Q: What does r2SCAN+rVV10 give for LaSc4Te6 in Cmcm?
A: The mean Bader charge (La) is 1.68 e, the mean Bader charge (Sc) is 1.57 e and the mean Bader charge (Te) is -1.32 e.

Task: estimate the r2SCAN+rVV10 result for BaCuCmTe3 in Cmcm, #63.
Answer: mean Bader charge (Ba) 1.41 e, mean Bader charge (Cu) 0.16 e, mean Bader charge (Cm) 1.62 e and mean Bader charge (Te) -1.07 e

Q: What does r2SCAN+U give for F9K3Ni2Zn in P-3m1, #164?
A: The mean Bader charge (K) is 0.90 e, the mean Bader charge (Zn) is 1.52 e, the mean Bader charge (Ni) is 1.49 e and the mean Bader charge (F) is -0.80 e.

Task: estimate the r2SCAN+rVV10 result for C4H14Cl4CuN2 in P21/c, #14.
Answer: mean Bader charge (N) -1.13 e, mean Bader charge (H) 0.23 e, mean Bader charge (Cu) 0.99 e, mean Bader charge (C) 0.15 e and mean Bader charge (Cl) -0.65 e

Task: estimate the r2SCAN result for AlCu6Sc2 in P-3m1, #164.
Answer: mean Bader charge (Sc) 1.60 e, mean Bader charge (Cu) -0.72 e and mean Bader charge (Al) 1.12 e

Task: estimate the r2SCAN result for Au2Bi2Pd3 in C2/m, #12.
Answer: mean Bader charge (Pd) -0.24 e, mean Bader charge (Au) -0.28 e and mean Bader charge (Bi) 0.64 e

Q: What does r2SCAN+U give for MgNiO12P3Ti in R3c, #161?
A: The mean Bader charge (Mg) is 1.80 e, the mean Bader charge (Ni) is 1.57 e, the mean Bader charge (Ti) is 2.48 e, the mean Bader charge (P) is 3.90 e and the mean Bader charge (O) is -1.46 e.

Q: What does r2SCAN+rVV10 give for Br4ORe in I4/m, #87?
A: The mean Bader charge (Re) is 2.07 e, the mean Bader charge (O) is -0.98 e and the mean Bader charge (Br) is -0.27 e.

Q: What does r2SCAN give for Cu2Ge2La in P4/nmm, #129?
A: The mean Bader charge (La) is 1.54 e, the mean Bader charge (Cu) is -0.26 e and the mean Bader charge (Ge) is -0.51 e.

Q: What does r2SCAN+rVV10 give for CsI3Li2 in P-4m2, #115?
A: The mean Bader charge (Cs) is 0.81 e, the mean Bader charge (Li) is 0.89 e and the mean Bader charge (I) is -0.87 e.

Task: estimate the r2SCAN result for Cr4NbSn in F-43m, #216.
Answer: mean Bader charge (Nb) 0.70 e, mean Bader charge (Cr) -0.13 e and mean Bader charge (Sn) -0.19 e

Q: What does r2SCAN+rVV10 give for In4S4Sn in Pa-3, #205?
A: The mean Bader charge (In) is 0.98 e, the mean Bader charge (Sn) is -0.08 e and the mean Bader charge (S) is -0.96 e.

Task: estimate the r2SCAN+rVV10 result for Fr2GeOS2 in C2/m.
Answer: mean Bader charge (Fr) 0.83 e, mean Bader charge (Ge) 1.83 e, mean Bader charge (O) -1.30 e and mean Bader charge (S) -1.09 e

Q: What does r2SCAN+rVV10 give for Bi2GaLa5 in Pbam, #55?
A: The mean Bader charge (La) is 1.08 e, the mean Bader charge (Ga) is -1.89 e and the mean Bader charge (Bi) is -1.76 e.

Q: What does r2SCAN+rVV10 give for BiCuP2Se6 in P-31c?
A: The mean Bader charge (Bi) is 1.15 e, the mean Bader charge (Cu) is 0.47 e, the mean Bader charge (P) is 0.40 e and the mean Bader charge (Se) is -0.40 e.

Task: estimate the r2SCAN+rVV10 result for GdPSSe3 in P-1, #2.
Answer: mean Bader charge (Gd) 1.89 e, mean Bader charge (P) 0.73 e, mean Bader charge (Se) -0.58 e and mean Bader charge (S) -0.89 e